Simulation summary

SiH3(NMe2) adsorbed on Ru(0001), with a quarter layer of O in hcp hollows (2×2), coverage 0.99 per nm², intact | r2SCAN+rVV10 (remark: at best metastable, as a reacted form is lower in r2SCAN+rVV10) | Bader charge on the adsorbate (net, positive for electron loss) 0.12 e | adsorbate-induced work-function shift, Δφ -0.97 eV